First-principles data

DFT (r2SCAN) predicts that Cs2CaZn2S4 (C2/m, monoclinic) has a θD^el of 248.3 K. DFT (r2SCAN) gives Hf2Co3NiSi4 (C222, orthorhombic) a θD^el of 489.2 K. DFT (PBEsol) predicts that TiNi2Zn (P4/mmm) has a θD^el of 378.3 K. BEEF-vdW gives Mg2ScSbO6 (R3, rhombohedral) a θD^el of 650.7 K. DFT (r2SCAN) gives Hf3Rh (Cmcm) (on the lattice of Ti3Rh) a θD^el of 306.1 K. EAM (force field) predicts that TaFeNi2 (I4/mmm, tetragonal) has a θD^el of 359.9 K. hybrid DFT (HSE06) predicts that HfRuGe (P-6m2, hexagonal) (in the NbRuGe lattice) has a θD^el of 332.6 K. DFT (r2SCAN) gives Ba3CoC4 (C2/m) a θD^el of 210.5 K. DFT (r2SCAN) predicts that NbMo6Cr (Cmmm) has a θD^el of 461.2 K. DFT (PBEsol) predicts that Fe2GaSi (P4/mmm, tetragonal) has a θD^el of 583.7 K. DFT (PBEsol) predicts that MgMnRh2 (R-3m, rhombohedral) has a θD^el of 410.6 K. DFT (r2SCAN) gives RaSrSTe (R3m, rhombohedral) (in the BaSrSTe lattice) a θD^el of 209.2 K.